Computed values

Compound  Space group  System  Functional  Remark  Result
Mn7Ru  Im-3m  -  r2SCAN  -  electronic DOS in a window of about ±0.2 eV centered on the Fermi energy 0.767 states/eV per atom; spin polarization around the Fermi energy -25.60 %; maximum atom-resolved spin moment 3.817 Bohr magnetons
Ni3Si  Pm-3m  +1.2% shear strain between [110] and [001]  SCAN  -  electronic DOS in a window of about ±0.2 eV centered on the Fermi energy 0.533 states/eV per atom; mean carrier speed at the Fermi energy 1.583 10⁵ m/s; strain-induced change in total energy 0.785 meV/atom; shear stress component 2.014 GPa
fcc aluminium  -  +1.12% shear strain between [001] and [110]  AM05  -  electronic DOS in a window of about ±0.2 eV centered on the Fermi energy 0.380 states/eV per atom; mean carrier speed at the Fermi energy 14.76 10⁵ m/s
trigonal CoAg  P3m1  -  r2SCAN  -  electronic DOS in a window of about ±0.2 eV centered on the Fermi energy 0.518 states/eV per atom; mean carrier speed at the Fermi energy 5.197 10⁵ m/s; spin polarization around the Fermi energy -50.87 %; maximum atom-resolved spin moment 2.057 Bohr magnetons
orthorhombic nickel trialuminide (NiAl3)  Pmmm  -0.8% biaxial strain in the (001) plane  vdW-DF  -  electronic DOS in a window of about ±0.2 eV centered on the Fermi energy 0.419 states/eV per atom; mean carrier speed at the Fermi energy 7.661 10⁵ m/s
tetragonal V2B  I4/mcm  at 5 GPa  AM05  -  electronic DOS in a window of about ±0.2 eV centered on the Fermi energy 0.602 states/eV per atom
orthorhombic Hf2Pt3Mn3  Pmmm  -  PBEsol  -  electronic DOS in a window of about ±0.2 eV centered on the Fermi energy 0.679 states/eV per atom; spin polarization around the Fermi energy -70.03 %; maximum atom-resolved spin moment 2.993 Bohr magnetons
orthorhombic IrTi7  Fmmm  -  EV93  -  electronic DOS in a window of about ±0.2 eV centered on the Fermi energy 1.716 states/eV per atom
monoclinic cupric sulfide (CuS)  C2/m  -  LDA  doubtful: it relaxed to a cell whose proportions differ from the given one's by over 8%  electronic DOS in a window of about ±0.2 eV centered on the Fermi energy 0.456 states/eV per atom; mean carrier speed at the Fermi energy 7.062 10⁵ m/s
tetragonal Ir3Co  I4/mmm  +2% uniaxial strain along [001]  r2SCAN  -  electronic DOS in a window of about ±0.2 eV centered on the Fermi energy 0.887 states/eV per atom; mean carrier speed at the Fermi energy 4.440 10⁵ m/s; spin polarization around the Fermi energy -22.99 %; maximum atom-resolved spin moment 1.997 Bohr magnetons
cubic BaSrPbRuO6  F-43m  -  LDA  not the ground state  electronic DOS in a window of about ±0.2 eV centered on the Fermi energy 0.382 states/eV per atom; spin polarization around the Fermi energy -70.74 %; maximum atom-resolved spin moment 1.372 Bohr magnetons
CrCoPt2  P4/mmm  +4.5% biaxial strain in the (001) plane, other dimensions held  HSE12s  doubtful: it relaxed to a cell whose proportions differ from the given one's by over 8%  electronic DOS in a window of about ±0.2 eV centered on the Fermi energy 0.719 states/eV per atom; spin polarization around the Fermi energy -2.91 %; maximum atom-resolved spin moment 3.901 Bohr magnetons; strain-induced change in total energy 234.1 meV/atom; average in-plane normal stress (+ tensile, − compressive) 14.57 GPa